Calculated properties

At the r²SCAN+rVV10 level, one H2 molecule in amorphous-phase Zr2Al2O7 (energetically preferred site in one glass model, centered 2.26 Å from the nearest atom of the unperturbed network, closest approach H–O at 2.01 Å) (remark: not checked against measurements; a learned potential made the glass; for the intact gas, which may also react with the glass) shows a solution energy E_sol (gas-phase reference, negative = bound) of 0.12 eV and a ΔZPE of dissolution of 0.18 eV.

At the rev-vdW-DF2 on r²SCAN+rVV10 geometries level, one Kr atom in amorphous-phase Nb2O5 (energetically preferred site in one glass model, centered 2.71 Å from the nearest atom of the unperturbed network, closest approach Kr–O at 2.90 Å) (remark: not checked against measurements; a learned potential made the glass) shows a solution energy E_sol (gas-phase reference, negative = bound) of 0.40 eV.

At the DFT-r2SCAN level, Bi at the Ni position (BiNi) in Al3 Ni2 [#164] (remark: not checked against measurements) shows a dissolution energy of Bi with elemental bulk Bi and Ni as reference states of 4.76 eV.

According to DFT-r2SCAN, P interstitial in a-Ru50Zr50 (relaxation started from the biggest holes in the network, averaged over sites) (remark: not checked against measurements; a learned potential made the glass) has a solution energy referenced to bulk P of -2.02 eV and an insertion energy at the transition state of the easiest hop, with respect to bulk P of -1.27 eV.

At the HSE06 on r²SCAN geometries level, Ni interstitial in a-Nb2O5 (charge +1, Fermi level at the gap centre, ⟨lowest-energy site⟩ averaged over the simulation cells) (remark: not checked against measurements; a learned potential made the glass; charge or spin leaves the guest in some cells; the glass settled further in some cells) shows an incorporation energy relative to an isolated Ni atom of -4.36 eV.

At the PBEsol on rescaled r²SCAN geometries level, F in an interstitial position (F_i) in Al1 C1 Ta2 [#194] (ground-state configuration, F adjacent to 3 Al and 2 Ta, F2 gas as the F reservoir) (remark: not checked against measurements) shows a heat of solution without zero-point correction of -2.17 eV and a heat of solution with the ZPE correction calculated in r2SCAN of -2.16 eV.

At the optB86b-vdW on r²SCAN geometries level, Sc on Ti's site in TiB2 [P6/mmm] (remark: not checked against measurements; may not be converged with the cell's size) shows a dissolution energy of Sc with elemental bulk Sc and Ti as reference states of 0.53 eV.

According to DFT-r2SCAN, an extra Co atom in organosilicate glass (SiCOH) with one methyl group to three Si (charge +1, Fermi level at mid-gap, mean over cells' lowest sites) (remark: not checked against measurements; the glass is a bond-switching model) has a solution energy referenced to bulk Co of 2.76 eV and an incorporation energy relative to an isolated Co atom of -1.87 eV.

According to RPBE on rescaled r²SCAN geometries, N at a vacancy trap on the Si sublattice of trimolybdenum silicide [#223] (N-Mo coordination number 4, one Mo leaves its site to form the antisite Mo_Si, incl. vacancy formation, μ_N from N2(g), μ_Si from the pure element) (remark: not checked against measurements) has a heat of solution without zero-point correction of 3.97 eV and a heat of solution with the ZPE correction calculated in r2SCAN of 3.99 eV.

According to RPBE on rescaled r²SCAN geometries, F trapped at a vacancy in Nb [Im-3m] (F next to 5 Nb, including the vacancy's formation, F taken from HF with release of H2) (remark: not checked against measurements) has a heat of solution without zero-point correction of 2.23 eV and a heat of solution with the ZPE correction calculated in r2SCAN of 2.17 eV.

At the optB86b-vdW on r²SCAN geometries level, Ge at the Ta position (GeTa) in tantalum diboride [#191] (remark: not checked against measurements) shows a dissolution energy of Ge with elemental bulk Ge and Ta as reference states of 4.51 eV.

According to RPBE on r²SCAN geometries, Ti in an interstitial position (Ti_i) in molybdenum monocarbide [#187] (remark: not checked against measurements; it pushes an atom of Mo off its site) has a solution energy of Ti relative to bulk Ti of 7.06 eV.

According to r²SCAN+rVV10 on rescaled r²SCAN geometries, F in an interstitial position (F_i) in vanadium(IV) carbide [#225] (energetically most favorable site, F dislodges C and takes its place, 6 V and 4 C around F, host C moved off regular sites, for HF decomposing to dissolved F and free H2) (remark: not checked against measurements; run without spin, though r2SCAN would give the crystal moments) has a heat of solution without zero-point correction of 2.73 eV and a heat of solution with the ZPE correction calculated in r2SCAN of 2.67 eV.

According to DD-PBE0 on r²SCAN geometries, one additional Sn atom in an amorphous SiO2 network carrying one OH group per six Si atoms (charge +1, Fermi level at the gap centre, ⟨lowest-energy site⟩ averaged over the simulation cells) (remark: not checked against measurements; the glass is a bond-switching model) has an incorporation energy relative to an isolated Sn atom of -1.75 eV.

At the HSE06 on r²SCAN geometries level, an extra Ru atom in amorphous Y2Si2O7 (charge +4, Fermi level at mid-gap, mean over cells' lowest sites) (remark: not checked against measurements; a learned potential made the glass) shows an incorporation energy relative to an isolated Ru atom of -1.01 eV.

At the PBEsol on r²SCAN geometries level, Y at the Zr position (YZr) in zirconium(III) nitride [#225] (chemical-potential range limited by precipitation of the pure elements or by vacancies forming spontaneously, without other compounds as competing phases) (remark: not checked against measurements) shows a dissolution energy of Y from bulk Y (Zr-rich) of -0.24 eV and a dissolution energy of Y from bulk Y (N-rich) of -3.21 eV.

At the optB86b-vdW on r²SCAN geometries level, Ni at the Ti position (NiTi) in titanium monosilicide [#62] (chemical-potential range limited by precipitation of the pure elements or by vacancies forming spontaneously, without other compounds as competing phases) (remark: not checked against measurements) shows a dissolution energy of Ni from bulk Ni (Ti-rich) of 2.26 eV and a dissolution energy of Ni from bulk Ni (Si-rich) of 0.71 eV.

According to PBEsol on r²SCAN geometries, Ir interstitial in a-Ga2O3 (charge -1, Fermi level at the gap centre, ⟨lowest-energy site⟩ averaged over the simulation cells) (remark: not checked against measurements; a learned potential made the glass; charge or spin leaves the guest in some cells; this method may prefer other sites) has a solution energy referenced to bulk Ir of 3.83 eV and an incorporation energy relative to an isolated Ir atom of -4.55 eV.

At the optB86b-vdW on r²SCAN geometries level, Pd at the Nb position (PdNb) in niobium disilicide [#180] (chemical-potential range limited by precipitation of the pure elements or by vacancies forming spontaneously, without other compounds as competing phases) (remark: not checked against measurements) shows a dissolution energy of Pd from bulk Pd (Nb-rich) of 1.83 eV and a dissolution energy of Pd from bulk Pd (Si-rich) of 0.24 eV.

According to optB86b-vdW on r²SCAN geometries, Ta at the Al position (TaAl) in Al1 Os1 [#221] (chemical-potential range limited by precipitation of the pure elements or by vacancies forming spontaneously, without other compounds as competing phases) (remark: not checked against measurements) has a dissolution energy of Ta from bulk Ta (Os-rich) of -1.37 eV and a dissolution energy of Ta from bulk Ta (Al-rich) of -0.63 eV.

According to optB86b-vdW on r²SCAN geometries, Ru on Au's site in AuAl2 [Fm-3m] (rich limits set by the pure elements or spontaneous vacancies, ignoring other compounds) (remark: not checked against measurements) has a dissolution energy of Ru from bulk Ru (Au-rich) of 0.17 eV and a dissolution energy of Ru from bulk Ru (Al-rich) of -1.15 eV.

At the HSE06 on r²SCAN geometries level, In interstitial in a-LaAlO3 (q = 0, ensemble mean over amorphous models, lowest-energy site in each) (remark: not checked against measurements; a learned potential made the glass; charge or spin leaves the guest in some cells) shows an incorporation energy relative to an isolated In atom of 0.49 eV.

According to optB86b-vdW on r²SCAN geometries, Be at the Zr position (BeZr) in zirconium boride [#191] (remark: not checked against measurements; may not be converged with the cell's size) has a dissolution energy of Be with elemental bulk Be and Zr as reference states of 4.46 eV.

According to r²SCAN+rVV10 on rescaled r²SCAN geometries, C at a vacancy trap on the N sublattice of divanadium nitride [#162] (minimum-energy N site, C bound to 6 V, vacancy formation energy included, C precursor CH4 liberating H2, N referenced to the pure element) (remark: not checked against measurements) has a heat of solution without zero-point correction of 2.68 eV and a heat of solution with the ZPE correction calculated in r2SCAN of 2.14 eV.

At the PBEsol on rescaled r²SCAN geometries level, Ar at a vacancy trap on the Si sublattice of iridium monosilicide [#62] (Ar adjacent to 6 Ir and 2 Si, E_f(vacancy) included, reference states: Ar gas for the solute, pure Si for the removed atom) (remark: not checked against measurements) shows a heat of solution without zero-point correction of 8.21 eV and a heat of solution with the ZPE correction calculated in r2SCAN of 8.25 eV.

At the DFT-r2SCAN level, Mg on Zr's site in ZrC [Fm-3m] (rich limits set by the pure elements or spontaneous vacancies, ignoring other compounds) (remark: not checked against measurements) shows a dissolution energy of Mg from bulk Mg (Zr-rich) of 3.64 eV and a dissolution energy of Mg from bulk Mg (C-rich) of 2.50 eV.

According to PBEsol on rescaled r²SCAN geometries, C in an interstitial position (C_i) in hafnium diboride [#191] (ground-state site, C–B coordination number 2, carbon uptake from CH4 with H2 evolution) (remark: not checked against measurements) has a heat of solution without zero-point correction of 6.59 eV and a heat of solution with the ZPE correction calculated in r2SCAN of 6.09 eV.

According to HSE06 on r²SCAN geometries, Rh interstitial in a-Y2Si2O7 (charge +2, Fermi level at the gap centre, ⟨lowest-energy site⟩ averaged over the simulation cells) (remark: not checked against measurements; a learned potential made the glass) has an incorporation energy relative to an isolated Rh atom of -2.38 eV.

According to PBEsol on r²SCAN geometries, an extra Ir atom in amorphous GeS2 (charge 0, mean over cells' lowest sites) (remark: not checked against measurements; a learned potential made the glass; the guest binds to a flaw of the glass in some cells) has a solution energy referenced to bulk Ir of -0.17 eV and an incorporation energy relative to an isolated Ir atom of -8.54 eV.

At the RPBE on r²SCAN geometries level, Zn interstitial in a-W50Si20N30 (relaxation started from the biggest holes in the network, averaged over sites) (remark: not checked against measurements; a learned potential made the glass; the glass settled further at some sites) shows a solution energy referenced to bulk Zn of 0.82 eV.

According to PBEsol on r²SCAN geometries, Bi at the Ti position (BiTi) in titanium(III) nitride [#225] (chemical-potential range limited by precipitation of the pure elements or by vacancies forming spontaneously, without other compounds as competing phases) (remark: not checked against measurements) has a dissolution energy of Bi from bulk Bi (Ti-rich) of 8.53 eV and a dissolution energy of Bi from bulk Bi (N-rich) of 5.99 eV.

According to PBEsol on r²SCAN geometries, K at the Ni position (KNi) in nickel disilicide [#225] (chemical-potential range limited by precipitation of the pure elements or by vacancies forming spontaneously, without other compounds as competing phases) (remark: not checked against measurements) has a dissolution energy of K from bulk K (Ni-rich) of 8.09 eV and a dissolution energy of K from bulk K (Si-rich) of 6.74 eV.